{"formula": "(001) silicon with a SiO2 overlayer", "case": "Si dangling bond (backed by three Si, a model of the Pb1 centre) with N in place of the Si near the interface, located in Si, interface 2 at a distance of 0.7 Å", "xc": "HSE06", "remark": "one site in one model; one charge is only metastable; this method missed its lab check", "thermodynamic transition level ε(0/-2) relative to the Si valence band maximum [eV]": 1.72}
{"formula": "an O vacancy near the interface of HfO2/SiO2 on Si(001)", "case": "2.2 Å into the amorphous SiO2 from interface 4, the lower (001) face of Si against SiO2, at a site bonded to 2 Si", "xc": "TASK", "remark": "one site in one model; one charge is only metastable; a nearby site is lower; a lower state of another sort isn't counted; the same calculation in HSE06 missed its lab check", "thermodynamic transition level ε(+2/+1) relative to the Si valence band maximum [eV]": -0.82}
{"formula": "O interstitial close to the Si(001)/Si4O5N2 interface", "case": "5.0 Å into the amorphous Si4O5N2 from interface 2, bonded to 1 N + 1 Si at charge 0, bonded to 2 Si at charge -2", "xc": "TASK", "remark": "one site in one model; its depth differs with its charge; the same calculation in HSE06 missed its lab check", "thermodynamic transition level ε(0/-2) relative to the Si valence band maximum [eV]": 0.13}
{"formula": "H interstitial close to the Si(111)/Si3N4 interface", "case": "depth of 3.3 Å in amorphous Si3N4 from interface 1, 1 N neighbor(s) in charge state +1, 1 Si neighbor(s) in charge state -1", "xc": "TASK", "remark": "one site in one model; the same calculation in HSE06 missed its lab check", "thermodynamic transition level ε(+1/-1) relative to the Si valence band maximum [eV]": 0.81}